Calculated properties

Calculations on Au6ZnSb [P4/mmm] with r²SCAN yield a volume-normalized absorption cross section of a small nanosphere in water (400–700 nm) of 19 μm²/μm³ and a volume-normalized absorption cross section of a small nanosphere in water (700–1350 nm) of 2.9 μm²/μm³.
Calculations on La2InAl [Imm2] with r²SCAN yield a closest In–Al contact distance of 2.79 Å, a closest La–Al contact distance of 3.34 Å and a closest La–In contact distance of 3.35 Å.
With r²SCAN+rVV10, we obtain for NiCoSe4 [C2/m] a stiffness coefficient c44 of 30.2 GPa, a stiffness coefficient c55 of 30.4 GPa, a stiffness coefficient c66 of 28.8 GPa, a stiffness coefficient c15 of -10.0 GPa, a stiffness coefficient c25 of -20.1 GPa and a stiffness coefficient c35 of -29.8 GPa.
Calculations on C14H16N2O6Zn [P21/c] with r²SCAN+rVV10 yield a CBM effective mass of 22.00 m0.
With r²SCAN, we obtain for TlAg2ICl2 [P21/m] an electronic band gap at the r2SCAN level without SOC of 2.65 eV.
With r²SCAN, we obtain for LiErW2O8 [P2/c] (remark: 4f levels left out) a hydrostatic pressure coefficient of the energy gap of -1.5 meV/GPa, a theoretical ∂Eg/∂(ln V) of 0.13 eV, a theoretical logarithmic volume derivative of the minimum direct bandgap of -0.28 eV and a bulk modulus (K) of 89.1 GPa.
With r²SCAN, we obtain for ScZrFeNi [F-43m] an imaginary part of the dielectric constant due to interband transitions at 3 eV of 14 and an imaginary part of the dielectric constant due to interband transitions at 5 eV of 10.
With r²SCAN+U, we obtain for CaMoF6 [R-3] a Curie temperature of 0.56 K, a mean-field ordering temperature of 0.74 K, a Weiss constant θ of 0.74 K, a magnon bandwidth of 0.29 meV, a spin-wave stiffness of 0.88 meV Å² and a magnetic exchange stiffness (Aex) of 0.01 pJ/m.
With r²SCAN, we obtain for Y3Fe2Sn4 [P-1] a magnetization M of 0.00 μB per atom.
With r²SCAN+U, we obtain for Ni2MnSbO6 [P1] a mean atoms-in-molecules (AIM) basin volume for Ni of 8.9 Å^3, a mean atoms-in-molecules (AIM) basin volume for Mn of 8.1 Å^3, a mean atoms-in-molecules (AIM) basin volume for Sb of 9.1 Å^3 and a mean atoms-in-molecules (AIM) basin volume for O of 11.7 Å^3.
With r²SCAN, we obtain for Hf4RhZn [P4/mmm] a mean imaginary dielectric constant ε₂ due to interband transitions at wavelengths of 800 to 2500 nm of 32.
With r²SCAN+U shifted to the HSE06 gap, we obtain for CoTaO4 [P2/c] a photon energy at which the direct absorption coefficient reaches 1 μm⁻¹ of 3.50 eV, a theoretical absorption onset relative to the band gap of 0.27 eV, a photon energy at which the direct absorption coefficient reaches 10 μm⁻¹ of 3.81 eV, an α_dir(589 nm) of 0.00 per μm and an ideal solar cell efficiency for a 0.5 μm thick absorber with direct absorption only of 1.3 %.
Calculations on Zr3CuO [Cmcm] with r²SCAN yield a Vzz(Cu) of 5.12 ×10²¹ V/m², an electric field gradient asymmetry η at the copper nucleus of 0.83, a Cu quadrupolar coupling constant CQ (absolute value) of 27.2 MHz, a Cu NQR frequency ν_NQR (highest line) of 15.1 MHz, a Vzz(O) of -0.61 ×10²¹ V/m² and an electric field gradient asymmetry η at the oxygen nucleus of 0.91.
Calculations on Cs2LiCr(CN)6 [P21/c] with r²SCAN yield an average spin moment per Cr atom including induced moments of 3 μB.
Calculations on BaPdZn2 [R-3m] with r²SCAN yield a Vzz(Ba) of -10.9 ×10²¹ V/m², an electric field gradient asymmetry η at the barium nucleus of 0.00, a Ba quadrupolar coupling constant CQ (absolute value) of 62.2 MHz, a Ba NQR frequency ν_NQR (highest line) of 31.1 MHz, a Vzz(Pd) of 5.98 ×10²¹ V/m² and an electric field gradient asymmetry η at the palladium nucleus of 0.00.
With r²SCAN, we obtain for SrCa3IrO6 [C2] a Vzz(Sr) of -5.41 ×10²¹ V/m², an electric field gradient asymmetry η at the strontium nucleus of 0.64, a Sr quadrupolar coupling constant CQ (absolute value) of 39.9 MHz and a Sr NQR frequency ν_NQR (highest line) of 6.43 MHz.